Simulation summary

Crystal & Space group & System & Functional & Remark & Result \\
\hline
first intermediate in the aqueous cleavage of the Hf-O bond of Hf(OH)3-OAl(OH)2(H2O) (a cluster model of doped or mixed HfO2) by H2O2 (keeping its O-O bond) & - & 3 further explicit waters, etchant at 1 mol/L, a path on which the metal first binds the new group; at this point: with the bond whole and a new group other than water on the metal & ωB97M-V/SMD//B3LYP-D4 & - & Wiberg bond index (WBI) for the Hf-O bond to the departing group 0.41; partial charge on the central Hf from IAO population analysis 1.75 e; IAO partial charge of the leaving oxygen atom -0.86 e \\
the reaction SiF* + H* → HF* + Si* on Si-terminated tetragonal WSi2(112) & - & - & optB88-vdW//rev-vdW-DF2 & the same calculation in rev-vdW-DF2 missed its lab check; the surface itself rearranges & E$_{act}$ vs. separately adsorbed reactants 1.98 eV \\
clean Si$_{0.5}$Ge$_{0.5}$(001)-(2×1), coherently strained to the Si lattice constant (−2.0%) & - & reaction AsH3(g) → AsH2* + H* (dissociative adsorption; AsH2 goes to the Ge atom and H to the Si atom) at the two atoms of one dimer (bare Si and bare Ge), 2.36 nm² cell & HSE06-D3(BJ)//r²SCAN+rVV10 & r2SCAN+rVV10 missed its lab check on barriers; a higher saddle may lie on the way; one random arrangement of the alloy; the adsorbed state is at another site & activation energy from the adsorbed state 1.28 eV \\
SiF$_4$ on clean Ge(100)-p(2×2) with buckled dimers & - & coverage 0.78 per nm², intact & rev-vdW-DF2//r²SCAN+rVV10 & the same calculation in r2SCAN+rVV10 missed its lab check & energy of adsorption, negative when adsorption is favorable -0.24 eV \\
reaction MoO(acac)2(OH)* → MoO2(acac)2* + H* on Mo(110) & - & acac: acetylacetonate & r²SCAN+rVV10//rev-vdW-DF2 & the same calculation in rev-vdW-DF2 missed its lab check; the program warned about an electronic state & transition-state energy relative to the adsorbed reactant 1.29 eV \\
reaction Ti(CH3CH(CH3)O)4(g) + 1/2 [AlCl3]2(g) + 7/2 H2(g) → TiAl(s) + 4 CH3CH(CH3)OH(g) + 3 HCl(g) & - & - & r²SCAN+rVV10//rev-vdW-DF2 & this method missed its lab check, putting depositions too far uphill & reaction energy without zero-point or thermal corrections 7.35 eV; Gibbs free energy change at 200 °C for gaseous reactants and products each at 1 bar 5.94 eV; Gibbs free energy change at 300 °C for gaseous reactants and products each at 1 bar 5.58 eV; Gibbs free energy change at 400 °C for gaseous reactants and products each at 1 bar 5.25 eV \\
elementary step SiCl$_3$OCH(CH$_2$N(CH$_3$)$_2$)(CH$_3$)* → dmap* + SiCl$_3$* on NiSi(111) with Ni/Si termination & - & dmap: 1-dimethylamino-2-propoxide & RPBE//rev-vdW-DF2 & it probably has a faster way to split; only an estimate, as no saddle converged & E$_{TS}$ relative to the gas-phase reactant 1.86 eV \\
second transition state in the aqueous cleavage of the Ge-O bond of Ge(OH)3-OSi(OH)3 (a cluster model of SiGe's oxide) by HF with H3O⁺ & - & 3 further explicit waters, etchant at 1 mol/L, its parts already together, associative path; at this point: H transfer & ωB97M-V/SMD//B3LYP-D4 & - & Wiberg bond index (WBI) for the Ge-O bond to the departing group 0.45; partial charge on the central Ge from IAO population analysis 1.78 e; IAO partial charge of the leaving oxygen atom -0.91 e \\
NH$_2$/NH-terminated amorphous Si$_3$N$_4$ (4.3 NH$_2$/nm², 4.3 NH/nm²) & - & reaction Ru(PhEt)(Et-chd) → Ru(PhEt)* + Et-chd (Ru(PhEt)(Et-chd) = (1-ethyl-1,4-cyclohexadiene)(ethylbenzene)ruthenium) at a full inhibitor layer of acetic acid (bound by AcOH + NH2* → C2H3O2* + NH3; 4.3 per nm²), 1.16 nm² cell & ωB97M-V//r²SCAN+rVV10 & not checked against measurements; from a constrained structure, not a true saddle; its edge-sharing tetrahedra may be unusually reactive; one patch of a glass that a learned potential made; the products lie above the transition state; the slab has a lower form & apparent barrier (transition state vs. separated reactants) 1.56 eV \\
bare (0001) face of ruthenium & - & reaction [C4H11O3P]* + Ru(tmm)(CO)3 → [C4H11O3P]Ru(tmm)(CO)2* + CO (Ru(tmm)(CO)3 = tricarbonyl(trimethylenemethane)ruthenium) at a full inhibitor layer of butylphosphonic acid (bound by BuPO3H2 → PC4H10O3* + ½ H2; 5.7 per nm²), 1.57 nm² cell, gas at 10 Pa & transition-state theory on optB88-vdW//r²SCAN+rVV10 & not checked against measurements; from a constrained structure, not a true saddle; the final products' energy is unknown; the reference layer relaxed to a lower form; with estimated vibrations & common logarithm of the net per-site reaction rate in s⁻¹ at 150 °C, competition from other reactions ignored -72.9; common logarithm of the net per-site reaction rate in s⁻¹ at 250 °C, competition from other reactions ignored -59.2; common logarithm of the net per-site reaction rate in s⁻¹ at 350 °C, competition from other reactions ignored -49.8 \\
adsorbed tungsten cluster of 6 atoms on single-layer WS$_2$ & - & lowest form found, unreacted with the surface & PBEsol & the same calculation in r2SCAN+rVV10 missed its lab check & E$_b$/n relative to isolated adatoms (positive = attractive) 4.09 eV; per-atom energy with the bulk metal as zero 3.18 eV; binding energy per atom relative to free atoms (positive = bound) 5.96 eV \\
adsorbate-free Ir (111) facet & - & Cl atom (bonded to 3 Ir of the surface) of reacted WOCl4 (split into Cl3OW (on Ir) and Cl (on Ir)), coverage 0.98 per nm² & RPBE ΔSCF on r²SCAN+rVV10 geometries & not checked against measurements; other products may be lower & Cl 2p3/2 CLS vs. W-bonded Cl in gas-phase WOCl$_4$ (WF of the adsorbate-free surface added) -1.75 eV \\
CuAu-ordered Ga$_{0.5}$Al$_{0.5}$As & P$\bar{4}$m2 & substitutional Y on the Ga site (Y$_{\mathrm{Ga}}$), an ordered alloy & r2SCAN & - & Bader charge of the Y atom in charge state 0 1.80 e \\
(N,N'-diisopropylacetamidinato)copper dimer adsorbed on bare Cu(111) & - & coverage 0.67 per nm², intact & r²SCAN+rVV10 & - & surface distortion energy 0.29 eV; ΔE$_{def}$ of the adsorbate 1.67 eV; interaction energy of the deformed adsorbate and surface -4.75 eV; non-local dispersion part of the adsorption energy -1.76 eV \\
ferroelectric orthorhombic (Pca2_1) Hf$_{0.5}$Zr$_{0.5}$O$_2$(111) sandwiched between short-circuited V(111) electrodes & - & 6 cation planes thick, ordered alloy, bcc V strained to fit the film, abrupt single-domain model, polarization counted from cubic fluorite & RPBE on r²SCAN+rVV10 geometries & the same calculation in r2SCAN+rVV10 missed its lab check; an electrode reconstructed; includes any change in the interface's bonding & change in electron barrier height on polarisation reversal (pointing away from the electrode minus towards it) -0.18 eV \\
C2/m β-Ga$_2$O$_3$ with 2.5% Si substitution on the Ga sublattice (9.5×10²⁰ dopants/cm³) & - & periodic array of neutral dopants, site beside 4 O, at the undoped r2SCAN lattice, no spin-orbit coupling & LAK on r²SCAN geometries & not checked against measurements & E$_F$ − E$_C$ (rigid-band approximation, undoped host at the same electron concentration) 1.024 eV; rigid-band density of states at the Fermi level of the undoped host at the same electron concentration 1.7e+21 per eV per cm³ \\